[LDA] YAgTe2 [I-42d]: ΔH_f = -0.7 eV per atom
[revPBE] Al4SbAsBi2 [P-4m2], 2 + 2 superlattice (remark: doubtful: it includes the strain energy of another functional's geometry): ΔH_f = -0.1 eV per atom
[MACE-MPA-0 (machine-learned potential)] cubic TiLaO3: ΔH_f = -3.3 eV per atom
[LDA] Pt2STe, 2D form (remark: doubtful: it includes the strain energy of another functional's geometry): ΔH_f = -0.2 eV per atom
[PBE] AlInSbAs [Pmm2]: ΔH_f = -0.2 eV per atom
[PBEsol+D3] In2Te3, 2D form (remark: doubtful: it includes the strain energy of another functional's geometry): ΔH_f = -0.2 eV per atom
[PBEsol] AuPd [P-6m2]: ΔH_f = 0.0 eV per atom
[PBE+D3(BJ)] PtPdTe2Se2 [P2], 2 + 2 superlattice: ΔH_f = -0.3 eV per atom
[r²SCAN] Cs2AgAuO2 [Amm2], 2 + 2 superlattice: ΔH_f = -0.9 eV per atom
[PBE+D3] GeSe2 [P-3m1] (remark: doubtful: it includes the strain energy of another functional's geometry): ΔH_f = -0.1 eV per atom [experimental value: GeSe2 (phase not stated): formation enthalpy = -93.2 kJ/mol, or -0.32198 eV/atom (298.15 K)]
[PBE] CoIrRu2 [I4/mmm]: ΔH_f = 0.1 eV per atom
[WC] Ni2PdFe [P4/mmm] (remark: doubtful: it includes the strain energy of another functional's geometry): ΔH_f = -0.1 eV per atom
[LDA] SnZrS4 [C2/m] (remark: doubtful: it includes the strain energy of another functional's geometry): ΔH_f = -1.0 eV per atom
[rev-vdW-DF2] Sn2Ge2SSe3 [Pm], 2 + 2 superlattice: ΔH_f = -0.4 eV per atom
[PBEsol] CaSrN [P2/c], 2 + 2 superlattice: ΔH_f = -0.7 eV per atom
[LDA] NaInO [P4/mmm] (remark: doubtful: it includes the strain energy of another functional's geometry): ΔH_f = -1.1 eV per atom
[PBE] SrPd2AsP [I4mm]: ΔH_f = -0.8 eV per atom
[LDA] Pb2CSn [P6_3mc]: ΔH_f = 0.9 eV per atom
[PW91] PbCdCs2F6 [Fm-3m], 1 + 1 superlattice (remark: doubtful: it includes the strain energy of another functional's geometry): ΔH_f = -2.5 eV per atom
[PET-MAD-S 1.6 (machine-learned potential)] SnGeTe2 [Cm]: ΔH_f = -0.1 eV per atom
[PBEsol] SnAlHf6 [Pm-3]: ΔH_f = -0.2 eV per atom
[r²SCAN] Zn3Hg2CdS6 [Cm]: ΔH_f = -0.7 eV per atom
[MACE-MPA-0 (machine-learned potential)] BiSnNi2 [P-3m1], 2 + 2 superlattice: ΔH_f = -0.1 eV per atom
[LDA] CrSe2, sheet (remark: doubtful: it includes the strain energy of another functional's geometry): ΔH_f = -0.2 eV per atom